Calculated properties

Within a mean-field microkinetic model on r2SCAN+rVV10//rev-vdW-DF2 (worse than guessing on published processes), thermal atomic layer deposition of Ir on Ir(100) from IrF₆ and H₂, with IrF₆ dosed first (doses: 10 Pa for 2 s then 100 Pa for 10 s, with 5 s purges) (remark: this model missed its lab check; no growth of Ir; that may be false, as this functional puts deposition too far uphill) is found to have a net Ir growth per cycle (100 °C) of 0.00 atoms/nm², a net Ir growth per cycle (200 °C) of 0.00 atoms/nm², a net Ir growth per cycle (300 °C) of 0.00 atoms/nm² and a net Ir growth per cycle (400 °C) of -0.032 atoms/nm².